Calculated properties

When a surface N atom (bonded to 2 H and Si, and to Ga of the adsorbate; donating 2 H bonds to N; 0.1 Å above the adsorbate-free surface's top heavy atom) beside intact adsorbed GaMe3 on (10-10) surface of β-Si<sub>3</sub>N<sub>4</sub> with NH<sub>2</sub> and NH coverages of 4.5 and 4.5 nm⁻² (areal coverage of 0.76 per square nanometer) is calculated with HSE06 ΔSCF on r²SCAN+rVV10 geometries (remark: its lab check passed, but had no case like this), the N 1s core-level binding energy (CLBE, from the surface's pre-adsorption vacuum level, aligned to one measured peak) is 402.62 eV and the XPS chemical shift of N 1s from the substrate component is 1.22 eV.

We ran HSE06 ΔSCF on r²SCAN+rVV10 geometries on an N atom (in C6H19N3OTa; bonded to 2 C and Ta; accepting an H bond from O; one of 2 alike) of the adsorbed product of the step O-Ta(NMe2)4* + H2O → O-Ta(NMe2)3(OH)* + HNMe2 (earlier: Ta(NMe2)5 binds at O-H and loses NMe2 as HNMe2) on surface-hydroxylated m-HfO<sub>2</sub>(-111) (2.3 OH_t and 2.3 OH_br per nm²) (areal coverage of 0.76 per square nanometer) (remark: its lab check passed, but had no case like this; the product may have lower forms) and found that its N 1s core-level binding energy (CLBE, from the surface's pre-adsorption vacuum level, aligned to one measured peak) is 403.16 eV.

When a surface N atom (bonded to H and 3 Ti, and to Si of the adsorbate; donating an H bond to I; 0.2 Å above the adsorbate-free surface's top heavy atom; one of 2 alike) beside reacted SiH2I2 (split into SiH2 (on N) and 2 × I (with no bond to the surface)) on NH/TiN(111) (1 ML, bulk-continuation N sites) (areal coverage of 1.08 per square nanometer) is calculated with r²SCAN ΔSCF on r²SCAN+rVV10 geometries (remark: its lab check passed, but had no case like this; an idealized termination; other products may be lower), the N 1s core-level binding energy (CLBE, Fermi-level reference, aligned to one measured peak) is 397.36 eV, the XPS chemical shift of N 1s from the substrate component is 0.14 eV, the N 1s XPS shift due to initial-state effects, measured from the substrate's own peak is -0.59 eV and the final-state relaxation term in BE(N 1s) − BE(substrate N 1s) is 0.73 eV.

We ran r²SCAN ΔSCF on r²SCAN+rVV10 geometries on an N atom (in C2H8AlN2; bonded to H, N and Al; accepting 2 H bonds from N, donating an H bond to N) of the adsorbed product of the step N-AlEt2* + N2H4 → N-AlEt(NHNH2)* + C2H6 (earlier: AlEt3 monomer binds at N-H and loses Et as C2H6) on NH<sub>2</sub>/H-terminated AlN(10-10) (one NH<sub>2</sub> on each top-layer Al, one H on each top-layer N) (areal coverage of 1.08 per square nanometer) (remark: its lab check passed, but had no case like this; the product may have lower forms) and found that its N 1s core-level binding energy (CLBE, from the surface's pre-adsorption vacuum level, aligned to one measured peak) is 402.24 eV, its XPS chemical shift of N 1s from the substrate component is 1.37 eV, its N 1s XPS shift due to initial-state effects, measured from the substrate's own peak is 0.47 eV and its final-state relaxation term in BE(N 1s) − BE(substrate N 1s) is 0.90 eV.